First-principles data

With DFT-r2SCAN, we obtain for orthorhombic Mn7C (space group Cmcm) a highest magnetic moment on any atom of 3.52 Bohr magnetons, a saturation magnetic polarisation J_s of 0.00 T, an abs(P(E_F)) of 0.00 % and an energy gain of the FM state over the most stable alternative spin configuration of -206 meV per magnetic atom.
Calculations on Zn4P2S (space group P42/nmc) with DFT-HSE06 yield a calculated bandgap energy of 1.81 eV.
With r²SCAN+rVV10, we obtain for triclinic BiCu4O3 (space group P-1) a density of 8.08 g/cm³, a decomposition energy ΔE_d (compound minus competing phases) of 114 meV atom⁻¹, a cohesive energy E_c of 4.07 eV atom⁻¹ and a DOS at E_F of 0.08 per eV per atom.
Calculations on orthorhombic K2BC3N3 (space group Fdd2) with DFT-r2SCAN yield a ΔE_f of -0.29 eV atom⁻¹.
With DFT-r2SCAN, we obtain for triclinic Ge3WN4 (space group P-1) a density of 7.16 g/cm³, a decomposition energy ΔE_d (compound minus competing phases) of 20 meV atom⁻¹, a cohesive energy E_c of 5.09 eV atom⁻¹ and a DOS at E_F of 0.04 per eV per atom.
With DFT-r2SCAN, we obtain for orthorhombic Ti2CrSn4 (space group Cmce) a highest magnetic moment on any atom of 3.65 Bohr magnetons, a saturation magnetic polarisation J_s of 0.00 T, an abs(P(E_F)) of 0.00 % and an energy gain of the FM state over the most stable alternative spin configuration of -191 meV per magnetic atom.
Calculations on tetragonal Hf2ZrO6 (space group P42/mnm) with DFT-HSE06 yield a mean atomic volume of 12.6 Å^3/atom.
With SCAN, we obtain for orthorhombic BaCaSi (space group Pnma) a mean atomic volume of 32.8 Å^3/atom.
Calculations on monoclinic Ba2GaF7 (space group C2/c) (no spin) with r²SCAN+U yield a ΔE_f of -3.71 eV atom⁻¹.
Calculations on orthorhombic VMoC (space group P21212) with DFT-r2SCAN yield a mean atomic volume of 11.6 Å^3/atom.
With DFT-r2SCAN, we obtain for orthorhombic ZrSi6 (space group Cmcm) a ΔE_f of -0.14 eV atom⁻¹.
With DFT-r2SCAN, we obtain for VO2 (space group Pbcn) a density of 4.74 g/cm³, a decomposition energy ΔE_d (compound minus competing phases) of 9 meV atom⁻¹, a cohesive energy E_c of 6.08 eV atom⁻¹ and a DOS at E_F of 0.14 per eV per atom. In experiments on VO2 (P21/c), the density is 4.65 g/cm³ (specific gravity) and the cohesive energy is 5.96 eV per atom (heats of formation).
Calculations on tetragonal Ta8Mn7In5 (space group P4/mmm) with DFT-r2SCAN yield a ΔE_f of -0.05 eV atom⁻¹.
Calculations on YFeInGaN4 (space group P1) with DFT-r2SCAN yield a highest magnetic moment on any atom of 3.42 Bohr magnetons, a saturation magnetic polarisation J_s of 0.00 T, an abs(P(E_F)) of 0.00 % and an energy gain of the FM state over the most stable alternative spin configuration of -442 meV per magnetic atom.
Calculations on orthorhombic Ga6Se (space group Cmcm) with DFT-r2SCAN yield a density of 4.99 g/cm³, a decomposition energy ΔE_d (compound minus competing phases) of 60 meV atom⁻¹ and a cohesive energy E_c of 2.93 eV atom⁻¹.
Calculations on monoclinic KLi2(OH)3 (space group P21/m) with DFT-HSE06 yield a calculated minimum direct band gap of 6.62 eV.
Calculations on triclinic BiNbO5 (space group P-1) with r²SCAN+rVV10 yield a mean atomic volume of 13.8 Å^3/atom.
With DFT-r2SCAN, we obtain for AlReO4 (space group I41md) a density of 7.72 g/cm³, a decomposition energy ΔE_d (compound minus competing phases) of 69 meV atom⁻¹ and a cohesive energy E_c of 6.06 eV atom⁻¹.
Calculations on trigonal BaMg3Cd2Bi4 (space group P-3m1) with r²SCAN+rVV10 yield a mean atomic volume of 30.9 Å^3/atom.
Calculations on orthorhombic Ra2RhO5 (space group Pnma) with DFT-r2SCAN yield a total magnetic moment per atom of 0.00 Bohr magnetons per atom.
Calculations on YRuO4(O2)Cl (space group P-1) with r²SCAN+rVV10 yield a highest magnetic moment on any atom of 0.71 Bohr magnetons and a saturation magnetic polarisation J_s of 0.00 T.
With DFT-HSE06, we obtain for orthorhombic Zn3(PO4)2 (space group Aea2) a calculated bandgap energy of 5.29 eV.
With r²SCAN+rVV10, we obtain for orthorhombic Ba2Sr2BiSbTe (space group I212121) a ΔE_f of -1.48 eV atom⁻¹.
With constrained RPA (on r²SCAN's bands without spin), we obtain for Sr3Er2Ru12O36 (space group P-3m1) (bands: r2scan) an on-site Coulomb repulsion U in the frontier d bands from constrained RPA of 2.9 eV, a cRPA Hund's coupling J for the frontier d bands of 0.26 eV, a U_cRPA/W for the frontier d states of 1.21 and a ratio (cost of electron transfer between two ions)/(orbital broadening by hopping) of 1.32.